When Ra3P6O6N8 [P-3] is calculated with DFT-r2SCAN, the E(VB) − E(VB−1) is 0.78 eV. We ran r2SCAN+rVV10 on Sn4Te3S [Pmn21, #31] and found that its E(VB) − E(VB−1) is 0.00 eV. When RbScGeTe3 [P21/m, #11] is calculated with r2SCAN+rVV10, the E(VB) − E(VB−1) is 0.00 eV. We ran DFT-r2SCAN on PbZn2(BO3)2 [Pccn] and found that its E(VB) − E(VB−1) is 0.00 eV.